orthorhombic C8H2Cl2N2O2 (space group Pnma) by r²SCAN → r2SCAN gap without the coupling 2.13 eV
orthorhombic Ca2MgO3 (space group Immm) by r²SCAN → r2SCAN gap without the coupling 4.76 eV
TiP2O7 (space group P21/c) by r²SCAN → r2SCAN gap without the coupling 3.13 eV
tetragonal Li2SrZrO4 (space group I-42m) by r²SCAN → r2SCAN gap without the coupling 5.13 eV
rhombohedral Ba2GaNbO6 (space group R-3m) by r²SCAN → r2SCAN gap without the coupling 3.58 eV
monoclinic LiAgBr4 (space group C2/c) by r²SCAN → r2SCAN gap without the coupling 0.60 eV
orthorhombic SrGe2O5 (space group Cmce) by r²SCAN → r2SCAN gap without the coupling 2.97 eV
BaSrMgAsP (space group Cmc21) by r²SCAN → r2SCAN gap without the coupling 1.29 eV